First-principles data

monoclinic ZrO2 (P21/c), C on O's site, charge +1, spin 1/2, on the O site with 3 Zr at a mean 2.09 Å, about C1 symmetry, nucleus: Zr with 7 O at 2.04 to 2.31 Å, 3.22 Å from the atom with the most spin / HSE06 (remark: this charge is never the stable one; the isotropic part is numerically unsure by about 3 MHz; the isotropic part lacks core polarization) / isotropic hyperfine parameter a for zirconium-91 -11.9 MHz